Computed values

(-111)-oriented monoclinic ZrO2 after surface hydroxylation (4.5 × 10¹⁴ OH/cm² in bridging sites), surface Zr atom (bonded to 6 O, and to F of the adsorbate; 1.7 Å below the adsorbate-free surface's top heavy atom; one of 3 alike) beside reacted NF3 (split into NO (with O from the slab, with no bond to the surface) and 3 × F (on Zr)), at a coverage of 0.75/nm²
functional: PBEsol ΔSCF on r2SCAN+rVV10 geometries
remark: its lab check passed, but had no case like this; its calibration, in a metal, may not carry over; other products may be lower; less sure for a transition metal in a compound
BE(Zr 3d5/2) relative to E_vac of the surface prior to adsorption (single-line experimental calibration): 186.02 eV

Mo5Si3 in I4/mcm, no. 140, random vacancies on the Si sublattice, concentration 17% on the silicon sublattice, 6.2 per 100 sites overall, frozen ions, orientationally averaged
functional: r2SCAN + Kubo-Greenwood on PBEsol geometries
remark: not checked against measurements; may be somewhat high, as the method gives the perfect crystal a resistivity too
ρ_res: 93.5 μΩ cm
ρ_res/c (c = defect concentration): 15 μΩ cm per % of sites

first intermediate in the aqueous cleavage of the Si-Si bond of SiH2(SiH3)-SiH3 (a cluster model of silicon) by NH2O⁻, 3 further explicit waters, etchant at 1 mol/L, associative path; at this point: adduct
functional: ωB97M-V/SMD//B3LYP-D4
Wiberg bond order (WBO) of the silicon–silicon bond to the leaving group: 0.97
intrinsic atomic orbital (IAO) charge on the Si center: 0.37 e
q_IAO(leaving Si): 0.33 e
Si-O WBO (newly formed bond): 0.33

PdSi in Pnma, no. 62, single Pd self-diffusion hop by the vacancy mechanism, jump distance 2.88 Å, fractional displacement (-0.5, 0, 0.12)
functional: DFT-r2SCAN
remark: not checked against measurements
activation barrier for the jump: 2.28 eV

bare (110) face of tungsten, reaction Hf(NMe2)4 → Hf(NMe2)3* + NMe2* (Hf(NMe2)4 = tetrakis(dimethylamido)hafnium) at a full inhibitor layer of methoxytrimethylsilane (bound by SiMe3(OMe) → SiC4H11O* + ½ H2; 2.7 per nm²), 1.48 nm² supercell, gas pressure 10 Pa
functional: transition-state theory on r2SCAN+rVV10
remark: not checked against measurements; the inhibitors move aside, over an unknown barrier; with estimated vibrations
log10 of the pre-exponential factor for the reaction from the adsorbed state in s⁻¹ at 250 °C: 8.2
lg(k/s⁻¹) for the reaction starting from the adsorbed state, 250 °C: -11.1

gas-phase reaction AsH2(NHtBu) → AsH2 + NHtBu
functional: a collision-limit estimate on ωB97M-V//PBE0-D3(BJ)
remark: not checked against measurements
log10 of the upper-bound first-order rate constant (s⁻¹) in the high-pressure limit at 200 °C: -8.1
log10 of the upper-bound first-order rate constant (s⁻¹) in the high-pressure limit at 300 °C: -3.4
log10 of the upper-bound first-order rate constant (s⁻¹) in the high-pressure limit at 400 °C: -0.1

HfO2 in Pca21, N on O's site next to interstitial H, in its lowest form at each charge
functional: DFT-r2SCAN
remark: not checked against measurements
lowest principal value of the defect elastic dipole, q = +2, Fermi energy at the valence-band maximum (expansion positive): 4.8 eV
intermediate principal value of the force dipole tensor (elastic dipole, positive for dilation of the crystal) in the +2 charge state, E_F at the valence band top: 8.8 eV
P_max(q = +2, E_F = E_VBM), largest eigenvalue of the elastic dipole tensor (positive = expansion): 15.0 eV

gaseous Rh(acac)(C4H6), name: (acetylacetonato)(butadiene)rhodium
functional: ωB97M-V//ωB97X-D3(BJ)
contribution of rhodium 4d atomic orbitals to the molecular orbital that loses an electron on vertical ionization: 84 %
contribution of rhodium 5s atomic orbitals to the molecular orbital that loses an electron on vertical ionization: 6 %
contribution of oxygen 2p atomic orbitals to the molecular orbital that loses an electron on vertical ionization: 4 %
r_rms (ionized orbital, vertical ionization): 1.2 Å